Simulation summary

## Ba2Na4Sn2SeS5Te2 (Cm)
DFT (PBEsol) results
mean first-shell distance at the Na site: 2.953 Å

## Na4IrS4 (C2/m)
DFT (PBEsol) results
remark: not the ground state
mean first-shell distance at the Na site: 3.218 Å

## NaNCO (Cm)
r²SCAN+rVV10 results
mean first-shell distance at the Na site: 2.400 Å